AgBiSTe in P4/nmm was studied in PBEsol+D3(BJ), where its electronic density of states near the Fermi level (within about 0.4 eV) equals 0.239 states/eV per atom.

Within DFT (r2SCAN), substitutional silicon on the selenium site (SiSe) (site 4 of 4) in 4H-niobium diselenide in P-6m2 (dopant: Si, 12.5%) is found to have an electronic density of states near the Fermi level (within about 0.4 eV) of 0.607 states/eV per atom.

Sr substituting for La (10-fold site) in La3Ir2 in R-3 (11.1% Sr) was studied in AM05, where its electronic density of states near the Fermi level (within about 0.4 eV) equals 0.679 states/eV per atom.

A neutral vacant tantalum site (VTa) (site 1 of 2) in Ta2Sn3SSe9 in P3m1 (supercell of 45 atoms) was studied in HSE06+D3(BJ), where its electronic density of states near the Fermi level (within about 0.4 eV) equals 0.203 states/eV per atom.

Substitutional antimony on the tin site (SbSn) in Ru4Zn2SnGe in P4/mmm (substitution level 1/4) was studied in hybrid DFT (HSE06), where its electronic density of states near the Fermi level (within about 0.4 eV) equals 0.619 states/eV per atom.

WMo2Ru5 in Fmm2 was studied in DFT (PBEsol), where its electronic density of states near the Fermi level (within about 0.4 eV) equals 0.843 states/eV per atom, its Hill shear modulus equals 155.8 GPa, its VRH Young's modulus equals 402.0 GPa, its Poisson's ratio from the Hill-averaged bulk and shear moduli equals 0.290, its polycrystalline P-wave velocity equals 6.377 km s⁻¹ and its transverse sound velocity vt of the polycrystalline aggregate equals 3.467 km s⁻¹.

HfTiGe in P4/nmm was studied in r²SCAN+SOC, where its electronic density of states near the Fermi level (within about 0.4 eV) equals 0.723 states/eV per atom.

Within MS-PBEl, Ti2WCo9 in R3m is found to have an electronic density of states near the Fermi level (within about 0.4 eV) of 0.830 states/eV per atom.

Substitutional chlorine on the sulfur site (ClS) in WSTe in F-43m (substitution level 1/16) was studied in DFT (PBEsol), where its electronic density of states near the Fermi level (within about 0.4 eV) equals 0.624 states/eV per atom.

Nb3W3Mo2 in R-3m was studied in DFT (r2SCAN), where its electronic density of states near the Fermi level (within about 0.4 eV) equals 0.533 states/eV per atom.

Within DFT (PBEsol), Pt substituting for Co in ZrCo4Pd in F-43m (1 in 16) is found to have an electronic density of states near the Fermi level (within about 0.4 eV) of 1.263 states/eV per atom, a spin polarization near EF of -65.40 %, a M_tot per cell of 20.88 μ_B and a largest single-site spin moment (m_max) of 1.507 μ_B.

Substitutional cadmium on the silver site (CdAg) in BaMg2AgZn in I4mm (substitution level 1/9) was studied in vdW-DF2, where its electronic density of states near the Fermi level (within about 0.4 eV) equals 0.653 states/eV per atom.

Within HISS, Cr3OsS4 in P-1 is found to have an electronic density of states near the Fermi level (within about 0.4 eV) of 0.162 states/eV per atom.

Within hybrid DFT (HSE06), TaMo2Si6 in C222 is found to have an electronic density of states near the Fermi level (within about 0.4 eV) of 0.219 states/eV per atom.

Mo2CSi in P-6m2 was studied in vdW-DF3-opt2, where its electronic density of states near the Fermi level (within about 0.4 eV) equals 0.493 states/eV per atom.

Within v2-sregTM, a neutral Y vacancy (site 2 of 3) in Y5ZrSb6 in C2/m (36-atom cell) is found to have an electronic density of states near the Fermi level (within about 0.4 eV) of 0.241 states/eV per atom.

Substitutional ruthenium on the iron site (RuFe) (next to 2 Al and 12 Fe) in triiron aluminide in P4/mmm (substitution level 1/24) was studied in DFT (r2SCAN), where its electronic density of states near the Fermi level (within about 0.4 eV) equals 0.532 states/eV per atom, its spin polarization near EF equals -32.33 %, its M_tot per cell equals 58.51 μ_B and its largest single-site spin moment (m_max) equals 2.777 μ_B.

Within AM05, a neutral vacant aluminum site (VAl) (18-fold site) in ZrCrAlC in P-6m2 (supercell of 32 atoms) is found to have an electronic density of states near the Fermi level (within about 0.4 eV) of 0.677 states/eV per atom, a spin polarization near EF of 14.20 %, a M_tot per cell of 12.42 μ_B and a largest single-site spin moment (m_max) of 1.734 μ_B.

Within DFT (r2SCAN), a neutral H interstitial in Mn6Ga5 in P63/mmc (44-atom cell) is found to have an electronic density of states near the Fermi level (within about 0.4 eV) of 0.570 states/eV per atom, a spin polarization near EF of -42.74 %, a M_tot per cell of 81.68 μ_B and a largest single-site spin moment (m_max) of 3.651 μ_B.

Within BEEF-vdW, a neutral vacant zinc site (VZn) in Mg5Ag4Zn in P4/mmm (supercell of 40 atoms) is found to have an electronic density of states near the Fermi level (within about 0.4 eV) of 0.290 states/eV per atom.

Within r²SCAN+D3(BJ), Ta2PdSe6 in C2/m is found to have an electronic density of states near the Fermi level (within about 0.4 eV) of 0.156 states/eV per atom.

Within DFT (PBEsol), WNi3Pt3Cu5 in Cm (remark: doubtful: the average over energy may be far from the value at the Fermi level itself, and can even change the other way) is found to have an electronic density of states near the Fermi level (within about 0.4 eV) of 0.587 states/eV per atom.

Within DFT (r2SCAN), Pd substituting for Co in LaCoIn5 in P4/mmm (1 in 4) is found to have an electronic density of states near the Fermi level (within about 0.4 eV) of 0.439 states/eV per atom.

Zr3CuAl3Si2 in P31m was studied in HSEsol, where its electronic density of states near the Fermi level (within about 0.4 eV) equals 0.263 states/eV per atom.